## tetragonal spinel CuCr2O4
r²SCAN results
magnetic moment: 0.00 μB/atom
expt.: saturation moment per atom 0.071 μB (tetragonal spinel (c/a < 1), approximate)

## ZnO, N migration by the interstitial mechanism, wurtzite, charge +1, unpaired electrons: 2
HSE results
remark: this method missed its lab check
activation energy for 3D migration: 3.21 eV

## β-BeO, V_Be defect
HSE results
E(-/2-) - E_VBM: 2.40 eV
E_CBM - E(-/2-): 6.74 eV

## CaZnSi2O6 clinopyroxene
r²SCAN results
closest Si–O contact distance: 1.59 Å
closest Zn–O contact distance: 2.07 Å
closest Ca–O contact distance: 2.33 Å

## GdPS (space group Pnma), (001) surface, ending in S over S and Gd, from the bulk band edges
r²SCAN results
ionization potential (IP): 5.58 eV

## orthorhombic ordered CdTe0.75S0.25 (space group Pmn21, orthorhombic), H_i defect
DD-RSH-CAM results
E(+/-) - E_VBM: 1.67 eV
E_CBM - E(+/-): 0.39 eV

## monoclinic Ca2O(SO4) (space group C2/m, monoclinic), (001) surface, outermost layer O, subsurface OS, from the bulk band edges
HSE results
ionization potential (IP): 7.08 eV

## tetragonal CaCu4P3 (space group P4/mmm, tetragonal), (001) surface, outermost layer a half layer of Ca, subsurface P
r²SCAN results
WF: 2.75 eV

## orthorhombic Cd2SnAs4 (space group Pnma, orthorhombic), (001) surface, outermost layer 2 As, subsurface 2 Cd
r²SCAN+rVV10 results
outward relaxation of surface As atoms relative to the slab center: 0.24 Å

## Sr5SeS4 (space group C2/m), F on Se's site
DD-RSH-CAM results
remark: further charges may be stable
E(+/0) - E_VBM: 4.02 eV
E_CBM - E(+/0): 0.05 eV

## tetragonal ordered Ba0.5Ca0.5Te2 (space group P4/nbm, tetragonal), V_Te defect, optimal growth conditions for forming the defect
r²SCAN+rVV10 with HSE06 band edges results
defect formation energy at the valence band maximum (q = 0): 0.86 eV
defect formation energy at the valence band maximum (q = -1): 1.73 eV
defect formation energy at the valence band maximum (q = -2): 3.14 eV

## hexagonal Cs2S2O6 (space group P63mc, hexagonal), (11-20) surface, outermost layer O, subsurface CsSO, from the bulk band edges
r²SCAN results
ionization potential (IP): 7.04 eV